* In3Sc5 in I4/mmm, #139: MACE-MPA-0 (machine-learned potential) isotropic shear modulus μ (Hill approximation) 35.93 GPa, polycrystalline Young's modulus (Hill) 89.77 GPa, E − E(P4/mmm) -18.76 meV atom⁻¹, Poisson's ratio from the Hill-averaged bulk and shear moduli 0.249, vL (polycrystal) 4.596 km s⁻¹, polycrystalline transverse sound velocity 2.657 km s⁻¹
* ordered Ga0.625Al0.375Se0.875S0.125 in P3m1, #156, P = 1.5 GPa: LDA electron effective mass 0.20 m_e
* AlRh2Mn in P4/mmm, #123: PBEsol ρ 9.033 g cm⁻³, avg. NN distance rNN 2.580 Å, cell length a 4.200 Å, unit-cell edge length c 2.998 Å, avg. NN distance at the Rh site (12 neighbors) 2.710 Å
* InCoMn2N in P4/mmm, #123, ε_biax = +2% in the (001) plane: sX-LDA theoretical E_gap 0.0 eV
* ordered HgSe0.6Te0.4 in Imm2, #44: PBEsol formation enthalpy -0.2 eV atom⁻¹
* Sc4AgLi3Se8 in P-3m1, #164: PET-OMAD-S (machine-learned potential) bulk modulus K 52 GPa
* Cd7S2Se2Te3 in R-3m, #166: mBEEF (remark: doubtful: it includes the strain energy of another functional's geometry) formation enthalpy -0.4 eV atom⁻¹
* ordered SrAgP0.5Sb0.5 in P-6m2, #187, P = 1 GPa: PBEsol average DOS within approximately ±0.2 eV of the Fermi level 0.067 states/eV per atom